Calculations on the 155Gd Mössbauer spectrum of GdYSe2F2 (P4mm) with r2SCAN meta-GGA yield a Gd Mössbauer isomer shift with respect to a source in SmPd3 of 0.62 mm/s, a Gd quadrupole coupling constant of 2.78 mm/s, an electric field gradient (EFG) Vzz at gadolinium nuclei of 6.31 ×10²¹ V/m² and an electric field gradient asymmetry η at the gadolinium nucleus of 0.00.